Computed values

compound, case, theory, remark, result
a-InGaZnO (In:Ga:Zn = 5:1:3), "In atom (bonded to 6 O at 2.12 to 2.41 Å), defect-free, quenched sample 3", r2SCAN with semicore states, "such values missed their lab check, which had only other elements; a learned potential made the glass", ¹¹⁵In NMR quadrupolar coupling parameter C_Q 171 MHz
a-InGaZnO (In:Ga:Zn = 3:1:2), "In atom (bonded to 5 O; to 6 O without the defect; 2.53 Å from the defect) at an O vacancy holding one H (charge +1; as H on metal; the missing O was bonded to 3 In and 1 Zn; nearest metals Zn at 2.0 Å, In at 2.2 Å, In at 2.5 Å, In at 2.5 Å and In at 3.6 Å)", HSE06 on r2SCAN geometries, "such values missed their lab check, which had only other elements; a learned potential made the glass", ¹¹⁵In NMR quadrupolar coupling parameter C_Q -242 MHz
InGaZnO4 in a low-density amorphous state at 5.24 g/cm³, "In atom (bonded to 5 O; 2.60 Å from the defect) at interstitial H (charge -1; as a hydroxyl; nearest metals Ga at 2.5 Å, In at 2.6 Å, In at 2.9 Å, Ga at 2.9 Å and In at 3.0 Å)", HSE06 on r2SCAN geometries, "such values missed their lab check, which had only other elements; a learned potential made the glass; metals trap two of the electrons, and in HSE06 such forms are almost never as stable as charge +1; includes a lasting rearrangement of the glass", ¹¹⁵In NMR quadrupolar coupling parameter C_Q -212 MHz
a-InGaZnO (In:Ga:Zn = 4:1:1), "In atom (bonded to 5 O; 3.70 Å from the defect) at interstitial H (charge -1; as a hydroxyl; nearest metals Ga at 2.5 Å, Zn at 2.7 Å, In at 2.7 Å, Zn at 3.1 Å and In at 3.2 Å)", LAK on r2SCAN geometries, "such values missed their lab check, which had only other elements; a learned potential made the glass; it may ionize in a larger cell; metals trap two of the electrons, and in HSE06 such forms are almost never as stable as charge +1", ¹¹⁵In NMR quadrupolar coupling parameter C_Q 83 MHz
amorphous In-Ga oxide (In:Ga = 1:1), "In atom (bonded to 6 O at 2.07 to 2.65 Å), defect-free, quenched sample 1", HSE06 on r2SCAN geometries, "such values missed their lab check, which had only other elements; a learned potential made the glass", ¹¹⁵In NMR quadrupolar coupling parameter C_Q 246 MHz
a-In-Ga-O (cation ratio In:Ga = 1:5), "In atom (with a share of the trapped electrons; neighbours O at 2.12, 2.17, 2.17 and 2.21 Å; nearest metal In at 2.84 Å; 3.59 Å from the defect) at interstitial H (charge -1; as a hydroxyl; nearest metals Ga at 2.6 Å, Ga at 2.6 Å, In at 2.8 Å, Ga at 3.1 Å and Ga at 3.1 Å)", r2SCAN, "such values missed their lab check, which had only other elements; a learned potential made the glass; metals trap two of the electrons, and in HSE06 such forms are almost never as stable as charge +1", ¹¹⁵In NMR quadrupolar coupling parameter C_Q 224 MHz; quadrupolar asymmetry parameter ηQ 0.45
a-InGaZnO (In:Ga:Zn = 2:1:3), "In atom (bonded to 6 O; 3.85 Å from the defect) at interstitial H (charge -1; as a hydroxyl; nearest metals Zn at 2.4 Å, Ga at 2.5 Å, In at 2.7 Å, In at 2.7 Å and In at 2.7 Å)", r2SCAN, "such values missed their lab check, which had only other elements; a learned potential made the glass; metals trap two of the electrons, and in HSE06 such forms are almost never as stable as charge +1; includes a lasting rearrangement of the glass; the sign means little, as η is near 1", ¹¹⁵In NMR quadrupolar coupling parameter C_Q 183 MHz; quadrupolar asymmetry parameter ηQ 0.90
a-InGaZnO (In:Ga:Zn = 1:4:1), "In atom (bonded to 5 O; 3.06 Å from the defect) at interstitial H (charge +1; as a hydroxyl; nearest metals Ga at 2.4 Å, Ga at 2.5 Å, Ga at 2.6 Å, Ga at 2.6 Å and In at 2.7 Å)", HSE06 on r2SCAN geometries, "such values missed their lab check, which had only other elements; a learned potential made the glass", ¹¹⁵In NMR quadrupolar coupling parameter C_Q -374 MHz
a-InGaZnO (In:Ga:Zn = 2:1:1), "In atom (bonded to 5 O at 2.06 to 2.19 Å), defect-free, quenched sample 2", HSE06 on r2SCAN geometries, "such values missed their lab check, which had only other elements; a learned potential made the glass", ¹¹⁵In NMR quadrupolar coupling parameter C_Q -195 MHz
a-InGaZnO (In:Ga:Zn = 10:1:1), "In atom (bonded to 5 O; to 6 O without the defect; 3.63 Å from the defect) at interstitial H (charge -1; as H on metal; nearest metals In at 1.7 Å, In at 2.2 Å, Zn at 2.3 Å, Zn at 3.4 Å and In at 3.5 Å)", HSE06 on r2SCAN geometries, "such values missed their lab check, which had only other elements; a learned potential made the glass; usually not the lowest form at this charge; includes a lasting rearrangement of the glass", ¹¹⁵In NMR quadrupolar coupling parameter C_Q 239 MHz
a-In-Ga-O (cation ratio In:Ga = 2:1), "In atom (bonded to 6 O; 2.38 Å from the defect) at interstitial H (charge +1; as a hydroxyl; nearest metals In at 2.4 Å, In at 2.6 Å, In at 2.7 Å, In at 2.7 Å and Ga at 2.9 Å)", LAK on r2SCAN geometries, "such values missed their lab check, which had only other elements; a learned potential made the glass; the sign means little, as η is near 1", ¹¹⁵In NMR quadrupolar coupling parameter C_Q -88 MHz
am-In2O3, "In atom (bonded to 6 O at 2.06 to 2.51 Å), defect-free, quenched sample 3", r2SCAN with semicore states, "such values missed their lab check, which had only other elements; a learned potential made the glass", ¹¹⁵In NMR quadrupolar coupling parameter C_Q 273 MHz